Computed values

Rb2MgGeTe4 (space group I-42m)
functional: r2SCAN meta-GGA
remark: doubtful
average electronic part of the relative permittivity: 5.689
n_avg (long-wavelength limit, mean over directions): 2.385

TaRh (space group P2_1/m, #11)
functional: GGA-PBEsol
ρ: 15.17 g/cm^3
mean distance to the closest neighbouring atom: 2.613 Å
length of lattice vector a: 2.814 Å
cell parameter along the b axis: 4.554 Å
c lattice constant: 4.876 Å
lattice parameter β (conventional cell): 95.95 °

CdSnPAs (space group I2_12_12_1, #24), (100) biaxial strain, ε_∥ = +2%, ε_⊥ = 0
functional: HISS
calculated bandgap: 0.93 eV

Cs2SnHgBr6 (space group R-3, #148), +1.2% equibiaxial strain in (0001)
functional: r2SCAN meta-GGA
energy relative to the unstrained structure: 1.088 meV atom⁻¹
mean in-plane stress (negative in compression): 0.383 GPa

SrCd2C3N6 (space group C2/m, #12)
functional: GGA-PBEsol
directionally averaged hole effective mass (harmonic mean): 1.194 m_0
G_H: 20.67 GPa
VRH Young's modulus: 57.28 GPa
highest Γ-point phonon frequency of the simulation cell: 2051 1/cm
energy relative to the composition-weighted average of CdCN2 and SrCN2 in their R-3m forms: 3.212 meV atom⁻¹
ν_VRH: 0.386

Nb2IrPt5 (space group I4/mmm), -3% uniaxial strain along [100], other dimensions held
functional: HSE06 hybrid DFT
remark: without LO-TO splitting
maximum zone-center phonon frequency (no LO-TO splitting): 202 1/cm

Ba3BeN2O (space group P4/mmm, #123)
functional: r2SCAN meta-GGA
minimum optical phonon frequency ω_min at the Γ point (imaginary modes negative): 37.19 1/cm

Ga2Al3P2Sb3 (space group R3m, #160)
functional: GGA-PBEsol
cell volume per atom: 25.2 Å³ per atom

CsC2O2 (space group C2/m, #12), +2.4% strain along the [010] axis, no transverse cell relaxation
functional: HSE06+BSE
exciton binding energy (lowest direct state): 2.985 eV

half-Heusler TiNiSi
functional: DFT-LDA
minimum optical phonon frequency ω_min at the Γ point (imaginary modes negative): 312.3 1/cm

Zr2TiPt3GeSi2 (space group Imm2, #44)
functional: GGA-PBEsol
effective mass of electrons: 0.51 m_0

CdSe (space group Fm-3m), at 0.5 GPa
functional: GGA-PBEsol
K_0: 74 GPa
experiment: CdSe (6-coordinate, Fm-3m): bulk modulus = 74 GPa (high-pressure phase)

Heusler HfCo2Sn
functional: PBEsol+DMFT
largest paramagnetic-state d-shell local moment at long times: 0.553 Bohr magnetons
largest instantaneous d-shell magnetic moment: 1.444 Bohr magnetons
m*/m_band: 2.074

VWRhPt (space group Pmmm, #47)
functional: BEEF-vdW
formation energy: -0.31 eV atom⁻¹

rhombohedral indium monoselenide, [1-100], [11-20] shear strain component = +1.12%
functional: PET-OMat-S+D3(BJ) (machine-learned potential)
minimum optical phonon frequency ω_min at the Γ point (imaginary modes negative): 36.19 1/cm

Ba2SeS2 (space group Cmc2_1, #36)
functional: GGA-PBEsol
G_H: 17.50 GPa
VRH Young's modulus: 45.99 GPa
highest Γ-point phonon frequency of the simulation cell: 291.5 1/cm
energy relative to the composition-weighted average of Ba2Se3 and Ba2S3 in their Cmc21 forms: -1.216 meV atom⁻¹
ν_VRH: 0.314
longitudinal sound velocity v_l (polycrystalline): 3.668 km/s